Simulation summary

At the an independent-particle absorption spectrum (r2SCAN+rVV10, shifted to HSE06's gap) level, BiCa2Cl [R-3m] (gap: HSE06, wavelength: 589, thickness: 500) shows a calculated absorption onset relative to the band gap of 0.13 eV, a polarization anisotropy of the absorption onset of 0.75 eV, an absorption coefficient at 589 nm of 13.74 per μm, a maximum theoretical power conversion efficiency (PCE) of a solar absorber layer 500 nm thick of 24.8 %, a n(589 nm) of 3.07 and a Δn at 589 nm of 0.296.